Computed values

| crystal | system | method | remark | intrinsic activation barrier (referenced to the adsorbed reactants) [eV] | transition-state energy relative to the separated reactants [eV] | reverse barrier from the adsorbed products [eV] | overall activation barrier including desorption (largest uphill energy difference from any state to a later one) [eV] |
|---|---|---|---|---|---|---|---|
| a-SiO2 with 2.1 OSiMe3/nm² and 2.1 OH/nm² | etch step (*O)3Si(OH) + HF(g) + H2O(g) → (*O)3SiF + H2O(g) + H2O(g) (HF replacing OH, with H2O as the proton's relay), Si site with initial Si-O bond lengths of 1.60, 1.61, 1.62 and 1.65 Å, cleavage of the 1.62 Å bond, 1.45 nm² surface cell | rev-vdW-DF2//r2SCAN+rVV10 | r2SCAN+rVV10 missed its lab check on barriers; one patch of a glass that a learned potential made; one site of one small amorphous model | 0.82 | -0.30 | 0.82 | 1.10 |